- Si0.5Ge0.5(100), with OH on each dimer's Si and H on its Ge, on alternate sides of the row versus amorphous SiO2 with 4.1 OH per nm², initial uptake of Mo(CO)6 with no inhibitor, at 10 Pa precursor: transition-state theory on rev-vdW-DF2//r2SCAN+rVV10 (no better than guessing on published processes) (remark: this method missed its lab check on sticking probabilities; first steps on ideal surfaces, not a film's selectivity; one patch of a glass that a learned potential made; the slab has a lower form; this approach missed its lab check on selectivity) decadic logarithm of the precursor uptake rate on hydroxylated SiGe divided by that on SiO2 at 150 °C -2.6, decadic logarithm of the precursor uptake rate on hydroxylated SiGe divided by that on SiO2 at 250 °C -2.1, decadic logarithm of the precursor uptake rate on hydroxylated SiGe divided by that on SiO2 at 350 °C -1.8